Calculated properties

According to r2SCAN with spin–orbit coupling, RbFeF₄ (#57) has a Fe orbital moment for magnetization along the a axis of 0.011 μB and an orbital moment of Fe for c-axis magnetisation of 0.013 μB.

According to r2SCAN with spin–orbit coupling, ScFeRh₄Al₂ (#123) has an orbital moment of Fe for c-axis magnetisation of 0.065 μB, an orbital moment of Rh for c-axis magnetisation of 0.016 μB, a Fe orbital moment for magnetization along the a axis of 0.052 μB and a Rh orbital moment for magnetization along the a axis of 0.014 μB.

At the r2SCAN with spin–orbit coupling level, Ni₆PdPt₅ (#71) shows a m_orb(Pd) for M ∥ b of 0.004 μB and a Pd orbital moment for magnetization along the a axis of 0.026 μB.

According to r2SCAN with spin–orbit coupling, MnFe₁₄Co (#65) has a m_orb(Co) for M ∥ b of 0.070 μB.